Calculated properties

| compound | space group | system | functional | remark | result |
|---|---|---|---|---|---|
| MgZnO2 | Pm, No. 6 | - | GGA-PBE | doubtful: it includes the strain energy of another functional's geometry | formation enthalpy -1.94 eV atom⁻¹ |
| ScSnGeSbSe5 | P3m1, No. 156 | +2% biaxial strain in the (0001) plane, other dimensions held | r²SCAN | doubtful: it includes the strain energy of another functional's geometry | elastic strain energy 16.94 meV per atom |